Calculated properties

Formula, Case, Method, Remark, Quadrupole coupling C_Q of ⁷¹Ga [MHz], Field-gradient asymmetry η
InGaZnO4 in the amorphous phase, "Ga atom (bonded to 4 O; 2.89 Å from the defect) at an O vacancy holding two H (charge +2; as one H on metal and a hydroxyl; the missing O was bonded to 2 In, 1 Ga and 1 Zn; nearest metals In at 2.0 Å, Zn at 2.1 Å, Ga at 2.3 Å, In at 2.8 Å and Zn at 3.2 Å)", r²SCAN, such values missed their lab check; a learned potential made the glass, -13.8, 0.33